Computed values

[vdW-DF-C09] TiNbCN in R3m, rhombohedral, (11-20) face, 7.7 Å film: work function = 3.5 eV
[SevenNet-l3i5 (machine-learned potential)] Na3LiS4 in P-6m2, hexagonal, (11-20) face, 10.8 Å film: surface energy = 0.3 J/m2